V_O–S complex near the a-La2O3/a-SiO2 interface, 0.5 Å into the a-La2O3 from interface 1 / DFT (r2SCAN) (remark: one site in one model; a metastable level in HSE06; the glass itself may hold the carrier; the same calculation in HSE06 missed its lab check) / (+1/0) charge transition level above the a-La2O3 VBM 0.34 eV